crystal; space group; case; theory; remark; result
monoclinic PaBeAl3C4 (protactinium beryllium aluminum carbide); Cm; -; DFT-r2SCAN; -; ΔEf -0.2 eV per atom
tetragonal CuCdGeO4; P4_122; -; r²SCANh; -; ΔEf -1.4 eV per atom
rhombohedral ordered ScAs0.5P0.5; R-3m; -; DFT-PBEsol; -; "D_calc 4.30 g/cc; signed distance to the hull of all other phases (positive above) 3 meV atom⁻¹; density of states at the Fermi level 0.14 per eV per atom"
hexagonal Sr3GaN3 (strontium gallium nitride); P6_3/m; -; DFT-HSE06; -; computed electronic band gap 1.4 eV
tetragonal Sr2InO3Cl; P-42_1m; -; r²SCAN+rVV10; -; net spin moment 0.0 μB per atom
GdGa15As16; I-43m; -; HSEsol; -; atomic volume 23 Å3/atom
monoclinic RhTa7Nb7TcO40; Cm; (101)-oriented surface; DFT-r2SCAN; may be polar; surface energy γ 1.0 J/m2
triclinic Cs2C14As3; P-1; -; r²SCAN+rVV10; -; ΔEf -0.1 eV per atom